{"formula": "KCeTe4", "sg": "P4/nbm", "xc": "HSE", "calculated bandgap energy [eV]": 0.96}